First-principles data

HSE06 predicts that Ti(Ga) in zincblende GaAs (net charge: -1, number of unpaired electrons: 2) (remark: from a small supercell, whose images affect the defect strongly) has a Ti–As distance to the 4 nearest As neighbors of 2.53 Å and a force constant k of the Ti–As stretch (4 nearest As atoms) of 6.8 eV/Å².